Computed values

tetragonal Li2 Tl5 Tm1 (P4/mmm), compare: mixture | PBEsol against the same mixture | energy above the competing phase assemblage at the GGA-PBEsol level: 15 meV/atom